{"formula": "NiSi(010) (clean surface, Pnma indexing, b = shortest axis)", "case": "surface Ni atom (bonded to 4 Si, and to N of the adsorbate; 0.4 Å above the adsorbate-free surface's top heavy atom) beside reacted N2O (split into N2 (on Ni) and O (on Si)), adsorbed at a surface density of 0.89 × 10¹⁴ per cm²", "xc": "RPBE ΔSCF on r2SCAN+rVV10 geometries", "remark": "its lab check passed, but had no case like this; the thin slab distorts; the surface is metastable, as it has a lower form; its calibration, in a metal, may not carry over; other products may be lower", "core-level Ni 2p3/2 binding energy (from the Fermi level, calibrated to one measured line) [eV]": 853.08}
{"formula": "bare NiAl(110)", "case": "surface Ni atom (bonded to H, 6 Al and 4 Ni, and to B of the adsorbate; 0.1 Å below the adsorbate-free surface's top heavy atom) beside reacted B2H6 (split into B2H5 (on Al and Ni) and H (on Ni)), coverage 1.08 per nm²", "xc": "r2SCAN ΔSCF on r2SCAN+rVV10 geometries", "remark": "its lab check passed, but had no case like this; other products may be lower", "core-level Ni 2p3/2 binding energy (from the Fermi level, calibrated to one measured line) [eV]": 852.91, "core-level Ni 2p3/2 binding-energy shift (relative to the substrate's own line) [eV]": 0.04, "initial-state part of the Ni 2p3/2 shift (relative to the substrate's own line) [eV]": 0.02, "final-state (screening) part of the Ni 2p3/2 shift (relative to the substrate's own line) [eV]": 0.02}